Calculated properties

crystal	symmetry	case	method	remark	result
InGaZnO₄ (amorphous, 6.9 surface OH per nm²)	-	intact adsorbed TiCl4, adsorbed at an areal density of 0.86/nm²	r²SCAN on r²SCAN+rVV10 geometries	one small patch, and a learned potential made the glass; the surface is metastable, as it has a lower form; a bond of the surface opens	change in vacuum level on adsorption (after minus before) 0.88 eV
gas-phase electron-impact dissociative ionization e + MnH(CO)₂ → Mn(CO)₂⁺ + H + 2e	-	-	B2GP-PLYP-D3(BJ)//ωB97X-D3(BJ)	not checked against measurements; a ground state's spin is unsure; spin-contaminated	minimum energy thermochemically required for the reaction at 0 K 8.53 eV
perovskite SrTiO₃ with 4 Sr replaced by Ba in a supercell of 8 formula units	-	one quasi-random cell, (111) film at +2% biaxial strain, space group Cc, pseudocubic axes a ≤ b ≤ c, single domain at 0 K and fixed strain	LDA	the same calculation in r2SCAN+rVV10 missed its lab check; for one orientation of the dopants; the cell is polar, so this may be a frozen ferroelectric's response; omits the quantum motion that keeps real SrTiO3 non-polar	lowest principal static dielectric constant 50.8; intermediate principal component of the diagonalized static dielectric tensor 79.2; largest principal static dielectric constant 144
free pair of neutral potassium and rhenium atoms	-	lowest electronic state found, head-on collision, vs. center-of-mass energy	scalar-relativistic Hartree-Fock	not checked against measurements; lacks spin-orbit coupling, which matters here	classical turning point at 3 eV 2.354 Å; classical turning point at 10 eV 1.778 Å; classical turning point at 30 eV 1.427 Å; classical turning point at 100 eV 1.098 Å
SiO₂(101) surface (α-cristobalite) bearing 4.9 OH/nm² as single silanols	-	reaction O-HfCl3* + H2O → O-HfCl2(OH)* + HCl (co-reactant's ligand exchange; following O-H* + HfCl4 → O-HfCl3* + HCl; the grafted Hf is bonded to one O and one OH of the surface), slab model with a 1.63 nm² lateral cell	transition-state theory on RPBE//r²SCAN+rVV10	r2SCAN+rVV10 missed its lab check on barriers; the products lie above the transition state	decadic logarithm of the rate per available site in 1/s, from the gas phase over the barrier, at 1 Torr and 200 °C -0.7; decadic logarithm of the rate per available site in 1/s, from the gas phase over the barrier, at 1 Torr and 300 °C 0.0; decadic logarithm of the rate per available site in 1/s, from the gas phase over the barrier, at 1 Torr and 400 °C 0.5; common logarithm of the rate constant in s⁻¹ for the adsorbed reactant to cross the barrier at 100 °C 3.3; common logarithm of the rate constant in s⁻¹ for the adsorbed reactant to cross the barrier at 200 °C 5.5; common logarithm of the rate constant in s⁻¹ for the adsorbed reactant to cross the barrier at 300 °C 7.0
gas-phase dissociative electron attachment e⁻ + GeMeF2 → GeF2⁻ + CH3	-	-	PBE0-D3(BJ)//ωB97X-D3(BJ)	not checked against measurements	minimum energy thermochemically required for the reaction at 0 K 0.26 eV
4H-SiC	-	(Cl_C + Oᵢ) complex, lowest formation energy configuration for each q	HSE06	it may have changed its form; not checked against measurements	ε(+1/0) − E_VBM at -2% biaxial (001) strain 2.582 eV; ε(+1/0) − E_VBM at +2% biaxial (001) strain 2.473 eV; (+1/0) charge transition level above the VBM at -1% strain under uniaxial stress along [100], most favorable defect orientation 2.577 eV
Ga₂O₃ in the amorphous phase	-	O atom (bonded to 4 Ga; 3.14 Å from the defect) at an O vacancy holding one H (charge +1; as H on metal; the missing O was bonded to 3 Ga; nearest metals Ga at 1.9 Å, Ga at 2.2 Å, Ga at 2.3 Å, Ga at 3.3 Å and Ga at 3.7 Å)	r²SCAN	not checked against measurements; a learned potential made the glass; without the cell's charged background, about 0.2 eV higher per unit of positive charge; with the core hole its sign may differ	initial-state O 1s core-level shift (CLS) from the mean O binding energy in the defect-free film 0.62 eV; O 1s binding energy shift without final-state effects, relative to the same atom in the absence of the defect -0.04 eV
Co at the Ir(111)/TiN(111) coincidence interface with Ti-terminated TiN	-	1.02 nm² of interface per solute atom, surface cell ratio 16:13, relative rotation 13.9°, residual TiN strain 0.8% / 0.8%	RPBE	the same calculation in r2SCAN missed its lab check; an idealized interface, with no sites tried inside the TiN; the conductor would break within itself first	Δ(2γ_int) per solute atom in the Rice-Wang model, solute on the Ir fracture surface (negative = embrittling) -0.09 eV
monoclinic HfO₂	No. 14	(V_O + Hᵢ) complex, charge -2, spin 1/2, on the O site with 4 Hf at a mean 2.20 Å, about C1 symmetry, nucleus: O with 4 Hf at 2.11 to 2.27 Å, 2.27 Å from the atom with the most spin	DD-PBE0 on HSE06 geometries	-	isotropic hyperfine parameter a for ¹⁷O -5.92 MHz; anisotropic ¹⁷O hyperfine coupling constant b (A∥ = a + 2b) -2.89 MHz; Voronoi spin population of the atom 0.040 electrons
ordered Hf₀.₅Zr₀.₅O₂	No. 7	(Hᵢ + Hᵢ) complex, alloy with ordered site occupancies, energetically preferred defect structure taken separately for each charge	r²SCAN	not checked against measurements	defect relaxation volume in charge state -2 at EF = E_VBM 6.2 Å³; defect relaxation volume in charge state -2 at EF = E_CBM 2.0 Å³; gradient of formation energy against tensile biaxial strain, (001) plane, charge -2, p-type limit (EF at VBM) -15 meV/%; slope of defect formation energy vs. tensile strain, uniaxial stress along [100], charge -2, Fermi level at the valence band edge 81 meV/%
bixbyite In₂O₃	-	(V_In + V_O) complex, charge 0, spin 1/2, on the In site with 6 O at a mean 2.19 Å, about C1 symmetry, nucleus: In with 6 O at 2.13 to 2.24 Å, 4.74 Å from the atom with the most spin	HSE06	this charge is never the stable one; the isotropic part lacks core polarization	smallest-magnitude principal value of the ¹¹⁵In hyperfine tensor -21.8 MHz; indium-115 hyperfine tensor eigenvalue with the second-largest absolute value -26.5 MHz; largest-magnitude principal component of the indium-115 hyperfine interaction -26.8 MHz